Computed values

## Al4Cu3Ni [P4/mmm]
LDA results
near-Fermi-level density of states (DOS, window half-width ≈ 0.2 eV): 0.234 states/eV per atom

## WTaSe4 [P-6m2]
r2SCAN+rVV10 results
near-Fermi-level density of states (DOS, window half-width ≈ 0.2 eV): 0.411 states/eV per atom

## Hf2SSe2Te [P3m1], at the lattice parameters of Mo2SSe2Te
LDA results
near-Fermi-level density of states (DOS, window half-width ≈ 0.2 eV): 0.623 states/eV per atom

## SnPdCuAg [R3m], at the lattice parameters of AgCuNiSn
PBEsol results
near-Fermi-level density of states (DOS, window half-width ≈ 0.2 eV): 0.308 states/eV per atom

## Nb2Ti2ZrN5 [Imm2]
LDA results
near-Fermi-level density of states (DOS, window half-width ≈ 0.2 eV): 0.451 states/eV per atom

## TaMoSe4, sheet, -1.5% uniaxial strain in its plane, at right angles to a shortest lattice vector
rev-vdW-DF2 results
near-Fermi-level density of states (DOS, window half-width ≈ 0.2 eV): 0.611 states/eV per atom

## MoSn [P213]
WC results
near-Fermi-level density of states (DOS, window half-width ≈ 0.2 eV): 0.959 states/eV per atom

## Nb2TaC3 [P-3m1], ε_[0001] = +2.4%, uniaxial
LDA results
near-Fermi-level density of states (DOS, window half-width ≈ 0.2 eV): 0.342 states/eV per atom